Computed values

HSE06+D3(BJ) run on C10H5ClO3 (P-1), pressurized to 6 GPa finished: theoretical Eg = 3.58 eV
DFT (PBEsol) run on Pt3Ti3Ge2Si (Imm2), (001)-plane biaxial strain: +1.6% finished: mh* (harmonic average over directions) = 0.701 m_e, energy relative to the unstrained structure = 5.219 meV/atom, average in-plane stress (σxx + σyy)/2 (tensile > 0) = 3.143 GPa
r2SCAN+rVV10+SOC run on Cr2VTa5 (I4/mmm), +4.5% biaxial strain in (110), no Poisson relaxation (remark: doubtful: the average over energy may be far from the value at the Fermi level itself, and can even change the other way) finished: D(E) averaged from about 0.2 eV below to about 0.2 eV above EF = 1.338 states/eV per atom
r2SCAN+rVV10 run on InTa3Bi5 (P6/mmm) finished: theoretical Eg = 0.00 eV
DFT (r2SCAN) run on Co3As (Pm-3n) finished: D(E) averaged from about 0.2 eV below to about 0.2 eV above EF = 0.886 states/eV per atom, spin polarisation in the vicinity of the Fermi level = -70.55 %, single-crystal elastic constant C11 = 312.4 GPa, single-crystal elastic constant C12 = 107.3 GPa, single-crystal elastic constant C44 = -3.37 GPa, highest spin moment of any atom = 1.706 μB
SevenNet-0+D3(BJ) (machine-learned potential) run on Ca5N2SeS (Cm) finished: lowest zone-center optical phonon frequency (negative if imaginary) = 83.48 cm⁻¹
SCAN+rVV10 run on AlGa3PAs3 (P3m1), (10-10)-plane biaxial strain: +2% finished: electron effective mass m* = 0.07 m_e
PET-OMAD-S (machine-learned potential) run on SnSTe (R-3m) (remark: doubtful: it includes the strain energy of another functional's geometry) finished: ΔHf = -0.19 eV per atom
OFR2 run on Ga2Mn3Si (Cmmm) finished: total magnetic moment per atom = 1.22 μB per atom
DFT (r2SCAN) run on MgB4 (Pnma), +2.4% biaxial strain in the (001) plane finished: mh* (harmonic average over directions) = 0.157 m_e, energy relative to the unstrained structure = 9.563 meV/atom, average in-plane stress (σxx + σyy)/2 (tensile > 0) = 7.206 GPa
MACE-MPA-0 (machine-learned potential) run on AuCrZr2 (P4/mmm) finished: ΔHf = -0.18 eV per atom
DFT (PBEsol) run on Ir6CrTi (P4/mmm) finished: lowest zone-center optical phonon frequency (negative if imaginary) = 110.4 cm⁻¹